InGaZnO4 in the amorphous phase, Zn atom (bonded to 5 O at 1.97 to 2.29 Å), pristine, quenched model 3
functional: r²SCAN with semicore states
remark: such values missed their lab check; a learned potential made the glass
quadrupole coupling C_Q of ⁶⁷Zn: -14.3 MHz